r2SCAN meta-GGA gives Mg3N2 (Ia-3) a calculated energy band gap of 2.2 eV. Experimentally, Mg3N2 (Ia-3) has a band gap of 2.8 eV (anti-bixbyite). r²SCAN+rVV10 predicts that Ca₄Se₃Cl₂ (C2/m) has a net magnetic moment μ of 0.0 μ_B/atom. r2SCAN meta-GGA gives rubidium magnesium hydride (Rb₂Mg₃H₈) (R-3m) a K0 of 26 GPa. r2SCAN meta-GGA predicts that barium silver arsenide (BaAg₆As₂) (P4/mmm) has a net magnetic moment μ of 0.0 μ_B/atom. r²SCAN+U gives sarcopside-type Fe₃(PO₄)₂ a rigidity modulus of 43 GPa and a Young's modulus of elasticity of 113 GPa. r2SCAN meta-GGA predicts that Cu₃VSe₂S₂ (Cmm2) has a cell volume per atom of 21 Å³/atom. HSE06+D3 gives CrO(PO4) (Pnma) a net magnetic moment μ of 0.0 μ_B/atom. r2SCAN meta-GGA predicts that ordered Hg₀.₅Cd₀.₅Se₀.₅S₀.₅ (R3m) has a cell volume per atom of 27 Å³/atom. r2SCAN meta-GGA predicts that a (110)-oriented surface of MgPd₄Au₄ intermetallic (I4/mmm) has a vacuum work function of 5.0 eV. the RPA on formation and cohesion (on r²SCAN's orbitals) gives TiHg intermetallic (P4/mmm) (remark: from hcp Ti) an E_f (RPA) of -0.067 eV atom⁻¹. r2SCAN meta-GGA gives the (211) surface of K2HgSnSe4 (I-42m) a surface formation energy of 0.3 J m-2. r2SCAN meta-GGA predicts that Ca5(PO4)3Br (P63/m) has a K0 of 78 GPa.